Calculated properties

palladium telluride Pd3Te2 in Ibam, (010) slab, d_slab = 10.9 Å by r2SCAN meta-GGA => surface energy 0.4 J/m2
CrB-type TaB(100), d_slab = 9.8 Å by DFT (PBEsol) => theoretical band gap 0.0 eV [measured: bulk TaB (Cmcm): band gap 0 eV (a metal, no gap)]
BaAgSn intermetallic in P4/nmm, (100) slab, d_slab = 4.9 Å by r2SCAN meta-GGA => work function 2.7 eV
yttrium aluminum carbide YAlC in Cmcm, (110) slab, d_slab = 6.5 Å by PET-OMAD-S (machine-learned potential) => surface energy 1.9 J/m2
titanium antimonide Ti5Sb3 in I4/mcm, (101) slab, d_slab = 7.2 Å by r2SCAN meta-GGA => surface energy 1.1 J/m2
Hf3RhCo2Al3 intermetallic in P-62m, (10-10) slab, d_slab = 11.9 Å by r2SCAN meta-GGA => surface energy 2.4 J/m2
cesium palladium hydride Cs2PdH4 in P42/mnm by SevenNet-l3i5 (machine-learned potential) => shear modulus (Hill average) 3.27 GPa, Young's modulus (Hill average) 8.74 GPa, elastic constant C11 15.12 GPa, elastic constant C12 8.53 GPa, elastic constant C13 5.39 GPa, elastic constant C33 13.33 GPa
W2IrPt in P4/mmm by DFT (PBEsol) => elastic Debye temperature 403.4 K
strontium silver arsenide SrAg6As2 in P4/mmm, point defect Cu_Ag (site 1 of 3), site fraction 1/24 by r2SCAN meta-GGA => lattice constant a 4.283 Å, lattice constant c 9.773 Å, mean distance from the doped site to its 12 nearest neighbours 2.870 Å, change in volume per atom -0.696 %
yttrium hafnium zirconium nitride YHf2Zr3N6 in P-1, neutral point defect Vac_Zr (site 2 of 2), 36-atom supercell, elemental reference states by HSE06 hybrid DFT (remark: doubtful: it includes the strain energy of another functional's geometry) => formation energy 2.5 eV
magnesium rhodium silicide MgRh2Si in P4/mmm, neutral point defect Rh_Si, 32-atom supercell, elemental reference states by r2SCAN meta-GGA => formation energy 2.4 eV
Ag5Cu4 intermetallic in P-3m1, neutral point defect N_i, 36 atoms/cell by r2SCAN meta-GGA => largest shift of a host atom 0.137 Å
Ti6CuZn intermetallic in P4/mmm, neutral point defect Ti_Cu, 32 atoms/cell by HSE06 hybrid DFT => density of states within about 0.4 eV of the Fermi level 0.873 states/eV per atom
Mg3Au2Zn2 intermetallic in Cmmm by r2SCAN meta-GGA => theoretical band gap 0.0 eV
Cs2MgPb intermetallic in Cmcm, neutral point defect Vac_Pb, 32 atoms/cell by r2SCAN meta-GGA (remark: doubtful: the moment doesn't fit the electron count, so bands are partly filled on this k-mesh) => net spin moment of the cell 1.745 μB, largest spin moment on one atom 0.086 μB
Y3As2Bi(10-10) in P-3m1, d_slab = 10.7 Å by r2SCAN meta-GGA => mean distance to the nearest neighbour 2.802 Å, distance between the film's outermost nuclei 9.307 Å, shortest distance between two atoms 2.692 Å